According to r2SCAN+SOC, Ag replacing Pb (AgPb) in HgPbSSe (space group P3m1) (1 in 9) (remark: doubtful: it includes the strain energy of another functional's geometry) has a substitution energy of 1.35 eV.